formula	space group	case	theory	remark	conduction-band effective mass [m₀]	experiment
open-framework silicon (Si24)	-	+3% isotropic strain within the (100) plane	GGA-PBEsol	-	0.28	unstrained Si (phase not stated): electron mass = 0.19 m_e (light electrons (smaller of two masses))
magnesium calcium mercury oxide (Mg2CaHgO4)	#160	at 20 GPa	vdW-DF	-	0.47	-
InTaO4	P-4m2	at 2 GPa	GGA-PBEsol	doubtful	0.75	-
Li2AuF5	Cmcm	-	r²SCAN+D4+SOC	doubtful	2.24	-
tetragonal cesium lead triiodide	-	-	GGA-PBE	-	0.20	-
antimony(III) telluride	#62	ε_[001] = +1.2%, uniaxial	optB88-vdW	doubtful: the k-points may have missed a band edge, or a crossing of bands	0.10	-
potassium scandium silver oxide (KScAg4O4)	#119	at 10 GPa	mBJ	-	0.55	-
Mg2TeS	P-4m2	-	GGA-PBE	-	0.24	-
scandium indium gallium oxide (ScInGa2O6)	#146	in the ScAl2InO6 lattice	GGA-PBEsol	-	0.32	-
10H-silicon carbide	#156	ε_[1-100] = +2%, uniaxial	GLLB-SC	-	0.48	unstrained SiC (alpha, wurtzite, P63mc): electron mass = 0.6 m_e (300 K)
SiMoN2F4	#38	-	PBE+D3(BJ)	doubtful	2.19	-
cubic perovskite cesium lead chloride	-	-	r²SCAN+D3(BJ)	-	0.27	-